Compound & System & Functional & Remark & Result \\
\hline
non-crystalline ZrO$_2$ layer over a non-crystalline Al$_2$O$_3$ underlayer & O atom (bonded to 3 Zr at 1.96 to 2.27 Å; 1.7 Å from the defect's centre; 0.5 Å into the amorphous ZrO2 from the interface) at an O vacancy (charge +2; 0.9 Å into the amorphous Al2O3 from the interface) in a stack & r2SCAN ΔSCF on HSE06 geometries & atoms' shifts narrowly missed their lab check; one small model of the interface; includes a wider rearrangement of the stack; atoms move off their sites & O 1s core-level shift with respect to the mean binding energy in the interior of a-ZrO$_2$ without the defect 0.34 eV \\
O-on-N substitution near the Si$_3$N$_4$/polar GaN interfaces & interface 1 (Si$_3$N$_4$ on Ga-polar GaN(0001)), 1.4 Å into the GaN & HISS & one site in one model; shallow levels aren't counted & stable charge state across the GaN band gap 1 e \\
zinc blende AlN with C on 2.08% of the anion sites and O on 2.08% of the anion sites & supercell of Al$_{48}$CN$_{46}$O, σ$_{ij}$ = 0 for all components & r²SCAN & the same calculation in HSE06 missed its lab check & computed band gap (counting any defect levels) 3.0 eV \\
GaAs(110) (clean surface) & etch step *Ga + *AsH2 + HF(g) → *Ga-F + AsH3(g) (HF turning AsH2 into AsH3; once the site has reacted with 2 HF), 1.35 nm² surface cell & HSE06-D3(BJ)//r2SCAN+rVV10 & not checked against measurements & pre-reaction adsorption energy (negative = favorable) -0.38 eV; ΣE(isolated products) − ΣE(isolated reactants) 0.56 eV; energy of the separated products relative to the separated reactants for the best site found 0.11 eV; final-state energy relative to the separated reactants (products still adsorbed) -0.68 eV \\
Sr/Zr co-doped BaTiO$_3$ perovskite (4 Sr replacing Ba and 4 Zr replacing Ti per 8 f.u.) & SQS, no configurational averaging, zero stress, space group: P1, pseudocubic axes: a ≤ b ≤ c & LDA & the same calculation in r2SCAN+rVV10 missed its lab check; the cell is polar, so this may be a frozen ferroelectric's response & soft phonon frequency for polarization along a 62 cm-1; soft-mode frequency ω$_s$ in the b direction 69 cm-1; soft-mode frequency ω$_s$ in the c direction 179 cm-1; a-axis soft-mode contribution normalized to the a-axis ionic dielectric constant 0.23; soft-mode share of the b-axis lattice permittivity 0.17; c-axis soft-mode contribution normalized to the c-axis ionic dielectric constant 0.15 \\
transition state of the gas-phase ligand exchange Ir(hfac)(CO)2 + BH3 → IrH(CO)2 + BH2OC(CF3)(CHC(CF3)(O)) & singlet path, step 2 of 2; hfac: hexafluoroacetylacetonate & ωB97X-D3(BJ) & - & magnitude of the imaginary vibrational frequency 266 cm-1; Ir–B distance for the extra bond between the two reactants 2.33 Å; Ir–B Mayer BO (additional inter-reactant bond) 0.56; Hirshfeld charge of the first reactant fragment 0.14 e \\
H$_2$O on Ru(10$\bar{1}$5) with 1.2 chd nm⁻² preadsorbed & 1.69 nm² cell, chd: 1,3-cyclohexadiene & optB88-vdW//rev-vdW-DF2 & the same calculation in rev-vdW-DF2 missed its lab check on clean surfaces & energy of adsorption (negative = exothermic) -0.66 eV \\
the reaction HCOOH* → HCO* + OH* on Ir(111) precovered with 1.9 (EtCp) per nm² & 1.61 nm² cell & RPBE//rev-vdW-DF2 & any barrier to entering the layer is left out & E$_{TS}$ − E(gas-phase reactant) 0.81 eV \\
interstitial H near the interface of orthorhombic Hf0.5Zr0.5O2(100) on amorphous Al2O3 & 1.4 Å into the orthorhombic Hf0.5Zr0.5O2 from interface 1, bonded to 1 O + 1 Zr at charge +1, bonded to 2 Hf + 1 Zr at charge -2 & TASK & one site in one model; shallow levels aren't counted & most stable charge state for E$_F$ at the valence band maximum of orthorhombic Hf$_{0.5}$Zr$_{0.5}$O$_2$ 1 e; equilibrium defect charge state for E$_F$ at the orthorhombic Hf$_{0.5}$Zr$_{0.5}$O$_2$ CBM -1 e \\
gaseous GeMe3(vinyl) & name: trimethyl(vinyl)germane & binary-encounter-Bethe (BEB) theory on G0W0 levels//ωB97X-D3(BJ) & not checked against measurements & incident electron energy at maximum ionization cross section 68 eV \\
one Br atom on freestanding graphene with a 21.8° 5-7 tilt boundary & - & transition-state theory on RPBE-D3(0) on r2SCAN+rVV10 geometries & not checked against measurements; bonds of the sheet break open; a lower site may be missing; the atom probably desorbs more easily than it passes; rough, by a factor of ten or more; no tunnelling & log10 k (k in s⁻¹) for crossing the sheet's penetration barrier at 25 °C, starting from the landing site -156.0; log10 k (k in s⁻¹) for crossing the sheet's penetration barrier at 400 °C, starting from the landing site -63.2 \\
interstitial O near the interface of Si2N2O on Si(001) & 1.8 Å into the Si from interface 2, bonded to 2 Si at charge 0, bonded to 2 Si at charge -2 & HISS & one site in one model; a metastable level in HSE06; the same calculation in HSE06 missed its lab check & ε(-1/-2) − E$_{VBM}$, Si 0.90 eV \\